Lu6N3OS2 (C2/m) / PBEsol / lowest optical phonon at the zone centre (negative if imaginary): 87.72 cm⁻¹
AlCo2Fe (Fm-3m) / HISS / lowest optical phonon at the zone centre (negative if imaginary): 235.3 cm⁻¹
WReS3Te (P3m1) / HSE06+D3(BJ) / lowest optical phonon at the zone centre (negative if imaginary): 29.22 cm⁻¹
Ba2CuNTi (P4/mmm) / HSEsol / lowest optical phonon at the zone centre (negative if imaginary): -115.9 cm⁻¹
BaCaMg (I4mm), -1% isotropic strain within the (110) plane / HSE06 / lowest optical phonon at the zone centre (negative if imaginary): 87.27 cm⁻¹
BiSTeTl (R3m), at the lattice parameters of KBiSTe / PBEsol / lowest optical phonon at the zone centre (negative if imaginary): 39.29 cm⁻¹
Y2Co2Ga (Immm) / SevenNet-0 (machine-learned potential) / lowest optical phonon at the zone centre (negative if imaginary): 101.7 cm⁻¹
Hf5S6Ti (P-62m) / PBEsol / lowest optical phonon at the zone centre (negative if imaginary): 131.5 cm⁻¹
HfS3TeZr (P3m1), +1% biaxial (0001) strain at constant perpendicular cell length / r²SCAN+rVV10 / lowest optical phonon at the zone centre (negative if imaginary): 17.65 cm⁻¹
Cs2F6Pd (Fm-3m) / PBEsol / lowest optical phonon at the zone centre (negative if imaginary): 60.10 cm⁻¹
CGePb4 (Cm) / HSE06 / lowest optical phonon at the zone centre (negative if imaginary): 21.46 cm⁻¹
HfMg6O8 (Fm-3m) / r2SCAN / lowest optical phonon at the zone centre (negative if imaginary): 154.2 cm⁻¹ / mean electronic relative permittivity: 3.154 / long-wavelength refractive index (mean over directions): 1.776 / birefringence (extraordinary less ordinary index): 0.000
CPbSi4 (Imm2) / PET-OMat-S (machine-learned potential) / lowest optical phonon at the zone centre (negative if imaginary): 79.40 cm⁻¹
KRb3Cl4F4 (Amm2), +5.4% shear strain between [001] and [100] / MACE-MPA-0 (machine-learned potential) / lowest optical phonon at the zone centre (negative if imaginary): 52.09 cm⁻¹
Al2As5In5Sb2 (R3m) / PET-MAD-S 1.6 (machine-learned potential) / lowest optical phonon at the zone centre (negative if imaginary): 24.02 cm⁻¹ / mean lattice thermal conductivity at 300 K: 10.41 W/(m K) / lattice thermal conductivity across the c axis at 300 K: 12.02 W/(m K) / lattice thermal conductivity along the c axis at 300 K: 7.172 W/(m K) / mean lattice thermal conductivity at 300 K with a single isotope of each element: 10.43 W/(m K)
BeSe2Sn (P6_3mc) / BEEF-vdW / lowest optical phonon at the zone centre (negative if imaginary): 17.41 cm⁻¹